{"formula": "Er2NiSn6", "sg": "Cmmm", "xc": "r2SCAN meta-GGA", "Im ε_inter at ħω = 0.5 eV": 55, "Im ε_inter at ħω = 0.75 eV": 50, "Im ε_inter at ħω = 1 eV": 33, "Im ε_inter at ħω = 1.25 eV": 30, "Im ε_inter at ħω = 1.5 eV": 32, "Im ε_inter at ħω = 2 eV": 23}
{"formula": "Pa3Hg", "sg": "P4/mmm", "xc": "r2SCAN meta-GGA", "Im ε_inter at ħω = 0.5 eV": 147, "Im ε_inter at ħω = 0.75 eV": 74, "Im ε_inter at ħω = 1 eV": 62, "Im ε_inter at ħω = 1.25 eV": 46, "Im ε_inter at ħω = 1.5 eV": 38, "Im ε_inter at ħω = 2 eV": 32}
{"formula": "ordered ScTe0.5S0.5", "sg": "R3m", "xc": "r2SCAN meta-GGA", "Im ε_inter at ħω = 0.5 eV": 70, "Im ε_inter at ħω = 0.75 eV": 43, "Im ε_inter at ħω = 1 eV": 27, "Im ε_inter at ħω = 1.25 eV": 20, "Im ε_inter at ħω = 1.5 eV": 15, "Im ε_inter at ħω = 2 eV": 12}
{"formula": "simple cubic elemental antimony", "xc": "r2SCAN+rVV10", "Im ε_inter at ħω = 0.5 eV": 48, "Im ε_inter at ħω = 0.75 eV": 23, "Im ε_inter at ħω = 1 eV": 35, "Im ε_inter at ħω = 1.25 eV": 61, "Im ε_inter at ħω = 1.5 eV": 23, "Im ε_inter at ħω = 2 eV": 7.3}
{"formula": "BaCaZn", "sg": "P4/nmm", "xc": "r2SCAN+rVV10", "Im ε_inter at ħω = 0.5 eV": 51, "Im ε_inter at ħω = 0.75 eV": 34, "Im ε_inter at ħω = 1 eV": 25, "Im ε_inter at ħω = 1.25 eV": 24, "Im ε_inter at ħω = 1.5 eV": 22, "Im ε_inter at ħω = 2 eV": 9.5}
{"formula": "SrMg2ZnSn", "sg": "I4mm", "xc": "r2SCAN meta-GGA", "Im ε_inter at ħω = 0.5 eV": 22, "Im ε_inter at ħω = 0.75 eV": 12, "Im ε_inter at ħω = 1 eV": 9.2, "Im ε_inter at ħω = 1.25 eV": 14, "Im ε_inter at ħω = 1.5 eV": 22, "Im ε_inter at ħω = 2 eV": 23}
{"formula": "Y3Cu4Ga2", "sg": "C2/m", "xc": "r2SCAN meta-GGA", "Im ε_inter at ħω = 0.5 eV": 72, "Im ε_inter at ħω = 0.75 eV": 62, "Im ε_inter at ħω = 1 eV": 45, "Im ε_inter at ħω = 1.25 eV": 31, "Im ε_inter at ħω = 1.5 eV": 21, "Im ε_inter at ħω = 2 eV": 10}
{"formula": "Y6SbP2Te3", "sg": "C2/m", "xc": "r2SCAN+rVV10", "Im ε_inter at ħω = 3 eV": 7.2, "Im ε_inter at ħω = 5 eV": 9.8}
{"formula": "HfTiSi2", "sg": "P21/m", "xc": "r2SCAN meta-GGA", "Im ε_inter at ħω = 0.5 eV": 69, "Im ε_inter at ħω = 0.75 eV": 47, "Im ε_inter at ħω = 1 eV": 40, "Im ε_inter at ħω = 1.25 eV": 32, "Im ε_inter at ħω = 1.5 eV": 25, "Im ε_inter at ħω = 2 eV": 17}
{"formula": "MnPt6Sn", "sg": "P4/mmm", "xc": "r2SCAN meta-GGA", "Im ε_inter at ħω = 3 eV": 16, "Im ε_inter at ħω = 5 eV": 6.5}
{"formula": "Pd6AlTe", "sg": "P4/mmm", "xc": "r2SCAN meta-GGA", "Im ε_inter at ħω = 0.5 eV": 50, "Im ε_inter at ħω = 0.75 eV": 43, "Im ε_inter at ħω = 1 eV": 35, "Im ε_inter at ħω = 1.25 eV": 35, "Im ε_inter at ħω = 1.5 eV": 36, "Im ε_inter at ħω = 2 eV": 31}
{"formula": "ZrTaB3", "sg": "Cmcm", "xc": "r2SCAN meta-GGA", "Im ε_inter at ħω = 0.5 eV": 53, "Im ε_inter at ħω = 0.75 eV": 38, "Im ε_inter at ħω = 1 eV": 33, "Im ε_inter at ħω = 1.25 eV": 28, "Im ε_inter at ħω = 1.5 eV": 25, "Im ε_inter at ħω = 2 eV": 21}